DFT results

Compound  System  Functional  Remark  Result
two-atom system of uncharged Sc and Cs in free space  state: lowest found, energy reference: free atoms  scalar-relativistic CCSD(T)  not checked against measurements  energy relative to the separated atoms at R = 2.6 Å 1.009 eV; energy relative to the separated atoms at R = 2.8 Å 0.621 eV; energy relative to the separated atoms at R = 3 Å 0.402 eV
an isolated pair of neutral Br and Nb atoms  lowest electronic state found, relative to the separate atoms  scalar-relativistic MP2  not checked against measurements  energy relative to the separated atoms at R = 0.4 Å 4206.7 eV; energy relative to the separated atoms at R = 0.45 Å 3059.8 eV; energy relative to the separated atoms at R = 0.5 Å 2223.6 eV; energy relative to the separated atoms at R = 0.6 Å 1183.0 eV; energy relative to the separated atoms at R = 0.7 Å 686.8 eV; energy relative to the separated atoms at R = 0.8 Å 427.3 eV
two-atom system of uncharged K and Ga in free space  state: lowest found, energy reference: free atoms  scalar-relativistic LDA  not checked against measurements  energy relative to the separated atoms at R = 1.1 Å 62.35 eV; energy relative to the separated atoms at R = 1.2 Å 41.76 eV; energy relative to the separated atoms at R = 1.3 Å 28.13 eV; energy relative to the separated atoms at R = 1.4 Å 19.14 eV; energy relative to the separated atoms at R = 1.5 Å 13.16 eV; energy relative to the separated atoms at R = 1.6 Å 9.140 eV
two-atom system of uncharged S and I in free space  state: lowest found, energy reference: free atoms  scalar-relativistic ωB97M-V  not checked against measurements  energy relative to the separated atoms at R = 0.25 Å 8870.9 eV; energy relative to the separated atoms at R = 0.3 Å 5921.6 eV; energy relative to the separated atoms at R = 0.35 Å 4028.4 eV; energy relative to the separated atoms at R = 0.4 Å 2827.4 eV; energy relative to the separated atoms at R = 0.45 Å 2055.5 eV; energy relative to the separated atoms at R = 0.5 Å 1541.5 eV
two-atom system of uncharged Mn and Bi in free space  state: lowest found, energy reference: free atoms  scalar-relativistic r2SCAN  not checked against measurements  energy relative to the separated atoms at R = 0.8 Å 485.3 eV; energy relative to the separated atoms at R = 0.9 Å 305.1 eV
two-atom system of uncharged K and Sb in free space  state: lowest found, energy reference: free atoms  scalar-relativistic PBE0  not checked against measurements  energy relative to the separated atoms at R = 1.2 Å 79.59 eV; energy relative to the separated atoms at R = 1.3 Å 54.65 eV; energy relative to the separated atoms at R = 1.4 Å 37.46 eV; energy relative to the separated atoms at R = 1.5 Å 25.74 eV; energy relative to the separated atoms at R = 1.6 Å 17.79 eV; energy relative to the separated atoms at R = 1.8 Å 8.701 eV
two-atom system of uncharged Al and Pt in free space  state: lowest found, energy reference: free atoms  scalar-relativistic LDA  not checked against measurements; lacks spin-orbit coupling, which matters here  energy relative to the separated atoms at R = 0.9 Å 181.1 eV; energy relative to the separated atoms at R = 1 Å 113.5 eV; energy relative to the separated atoms at R = 1.1 Å 69.61 eV; energy relative to the separated atoms at R = 1.2 Å 42.12 eV; energy relative to the separated atoms at R = 1.3 Å 24.72 eV; energy relative to the separated atoms at R = 1.4 Å 13.54 eV
two-atom system of uncharged He and Ba in free space  state: lowest found, energy reference: free atoms  scalar-relativistic Hartree-Fock  not checked against measurements  energy relative to the separated atoms at R = 3.75 Å 0.099 eV; energy relative to the separated atoms at R = 4 Å 0.068 eV
an isolated pair of neutral P and Ti atoms  lowest electronic state found, relative to the separate atoms  scalar-relativistic CCSD(T)  not checked against measurements  energy relative to the separated atoms at R = 0.15 Å 11369.8 eV; energy relative to the separated atoms at R = 0.2 Å 6512.5 eV; energy relative to the separated atoms at R = 0.25 Å 4148.3 eV; energy relative to the separated atoms at R = 0.3 Å 2823.9 eV; energy relative to the separated atoms at R = 0.35 Å 1926.9 eV; energy relative to the separated atoms at R = 0.4 Å 1353.7 eV
two-atom system of uncharged Zn and Ba in free space  state: lowest found, energy reference: free atoms  scalar-relativistic LDA  not checked against measurements  energy relative to the separated atoms at R = 1.3 Å 49.71 eV; energy relative to the separated atoms at R = 1.4 Å 33.91 eV; energy relative to the separated atoms at R = 1.5 Å 23.34 eV; energy relative to the separated atoms at R = 1.6 Å 16.21 eV; energy relative to the separated atoms at R = 1.8 Å 8.083 eV; energy relative to the separated atoms at R = 2 Å 4.200 eV
two-atom system of uncharged Sc and Bi in free space  state: lowest found, energy reference: free atoms  scalar-relativistic r2SCAN  not checked against measurements  energy relative to the separated atoms at R = 0.7 Å 776.3 eV; energy relative to the separated atoms at R = 0.8 Å 475.1 eV; energy relative to the separated atoms at R = 0.9 Å 304.0 eV; energy relative to the separated atoms at R = 1 Å 201.1 eV
an isolated pair of neutral Be and Rh atoms  lowest electronic state found, relative to the separate atoms  scalar-relativistic MP2  not checked against measurements  energy relative to the separated atoms at R = 0.4 Å 729.8 eV; energy relative to the separated atoms at R = 0.45 Å 523.6 eV; energy relative to the separated atoms at R = 0.5 Å 385.1 eV; energy relative to the separated atoms at R = 0.6 Å 220.3 eV; energy relative to the separated atoms at R = 0.7 Å 130.4 eV; energy relative to the separated atoms at R = 0.8 Å 77.18 eV
an isolated pair of neutral K and Pd atoms  lowest electronic state found, relative to the separate atoms  scalar-relativistic CCSD(T)  not checked against measurements  energy relative to the separated atoms at R = 0.7 Å 533.0 eV; energy relative to the separated atoms at R = 0.8 Å 311.8 eV; energy relative to the separated atoms at R = 0.9 Å 187.6 eV; energy relative to the separated atoms at R = 1 Å 116.7 eV; energy relative to the separated atoms at R = 1.1 Å 74.41 eV; energy relative to the separated atoms at R = 1.2 Å 47.84 eV
two-atom system of uncharged Hg and Bi in free space  state: lowest found, energy reference: free atoms  scalar-relativistic ωB97M-V  not checked against measurements; lacks spin-orbit coupling, which matters here  energy relative to the separated atoms at R = 1.2 Å 180.1 eV; energy relative to the separated atoms at R = 1.3 Å 118.2 eV; energy relative to the separated atoms at R = 1.4 Å 77.34 eV; energy relative to the separated atoms at R = 1.5 Å 50.77 eV; energy relative to the separated atoms at R = 1.6 Å 33.40 eV; energy relative to the separated atoms at R = 1.8 Å 14.45 eV
two-atom system of uncharged V and Tc in free space  state: lowest found, energy reference: free atoms  scalar-relativistic LDA  not checked against measurements  energy relative to the separated atoms at R = 0.6 Å 926.7 eV; energy relative to the separated atoms at R = 0.7 Å 516.8 eV; energy relative to the separated atoms at R = 0.8 Å 284.5 eV; energy relative to the separated atoms at R = 0.9 Å 159.1 eV; energy relative to the separated atoms at R = 1 Å 89.24 eV; energy relative to the separated atoms at R = 1.1 Å 48.48 eV
two-atom system of uncharged He and Sr in free space  state: lowest found, energy reference: free atoms  scalar-relativistic Hartree-Fock  not checked against measurements  energy relative to the separated atoms at R = 2.2 Å 0.747 eV; energy relative to the separated atoms at R = 2.4 Å 0.543 eV; energy relative to the separated atoms at R = 2.6 Å 0.411 eV; energy relative to the separated atoms at R = 2.8 Å 0.314 eV; energy relative to the separated atoms at R = 3 Å 0.239 eV; energy relative to the separated atoms at R = 3.25 Å 0.166 eV
an isolated pair of neutral C and Bi atoms  lowest electronic state found, relative to the separate atoms  scalar-relativistic r2SCAN  not checked against measurements  energy relative to the separated atoms at R = 0.5 Å 830.7 eV; energy relative to the separated atoms at R = 0.6 Å 471.9 eV; energy relative to the separated atoms at R = 0.7 Å 278.2 eV
an isolated pair of neutral F and Pt atoms  lowest electronic state found, relative to the separate atoms  scalar-relativistic PBE0  not checked against measurements; lacks spin-orbit coupling, which matters here  energy relative to the separated atoms at R = 0.8 Å 185.6 eV; energy relative to the separated atoms at R = 0.9 Å 110.8 eV; energy relative to the separated atoms at R = 1 Å 65.81 eV; energy relative to the separated atoms at R = 1.1 Å 37.84 eV; energy relative to the separated atoms at R = 1.2 Å 20.44 eV; energy relative to the separated atoms at R = 1.3 Å 9.825 eV
two-atom system of uncharged Ni and In in free space  state: lowest found, energy reference: free atoms  scalar-relativistic Hartree-Fock  not checked against measurements  energy relative to the separated atoms at R = 0.3 Å 8608.0 eV; energy relative to the separated atoms at R = 0.35 Å 5792.7 eV; energy relative to the separated atoms at R = 0.4 Å 4035.1 eV; energy relative to the separated atoms at R = 0.45 Å 2913.6 eV; energy relative to the separated atoms at R = 0.5 Å 2099.1 eV; energy relative to the separated atoms at R = 0.6 Å 1106.2 eV
two-atom system of uncharged Kr and Ir in free space  state: lowest found, energy reference: free atoms  scalar-relativistic CCSD(T)  not checked against measurements  energy relative to the separated atoms at R = 0.5 Å 3259.1 eV; energy relative to the separated atoms at R = 0.6 Å 1715.7 eV; energy relative to the separated atoms at R = 0.7 Å 980.2 eV; energy relative to the separated atoms at R = 0.8 Å 592.1 eV; energy relative to the separated atoms at R = 0.9 Å 365.9 eV; energy relative to the separated atoms at R = 1 Å 228.8 eV
two-atom system of uncharged V and In in free space  state: lowest found, energy reference: free atoms  scalar-relativistic r2SCAN  not checked against measurements; r2SCAN's free V atom has a configuration that isn't the lowest in CCSD(T)  energy relative to the separated atoms at R = 1.6 Å 13.21 eV; energy relative to the separated atoms at R = 1.8 Å 5.168 eV; energy relative to the separated atoms at R = 2 Å 1.306 eV; energy relative to the separated atoms at R = 2.2 Å -0.499 eV; energy relative to the separated atoms at R = 2.4 Å -1.248 eV
two-atom system of uncharged B and Cs in free space  state: lowest found, energy reference: free atoms  scalar-relativistic MP2  not checked against measurements  energy relative to the separated atoms at R = 0.2 Å 5262.6 eV; energy relative to the separated atoms at R = 0.25 Å 3276.4 eV; energy relative to the separated atoms at R = 0.3 Å 2163.4 eV; energy relative to the separated atoms at R = 0.35 Å 1510.6 eV; energy relative to the separated atoms at R = 0.4 Å 1100.3 eV; energy relative to the separated atoms at R = 0.5 Å 621.1 eV
two-atom system of uncharged Br and Hg in free space  state: lowest found, energy reference: free atoms  scalar-relativistic ωB97M-V  not checked against measurements  energy relative to the separated atoms at R = 1.4 Å 40.66 eV; energy relative to the separated atoms at R = 1.5 Å 26.31 eV; energy relative to the separated atoms at R = 1.6 Å 16.79 eV; energy relative to the separated atoms at R = 1.8 Å 6.231 eV; energy relative to the separated atoms at R = 2 Å 1.633 eV; energy relative to the separated atoms at R = 2.2 Å -0.225 eV
two-atom system of uncharged Hf and Ta in free space  state: lowest found, energy reference: free atoms  scalar-relativistic Hartree-Fock  not checked against measurements  energy relative to the separated atoms at R = 0.9 Å 437.3 eV; energy relative to the separated atoms at R = 1 Å 261.1 eV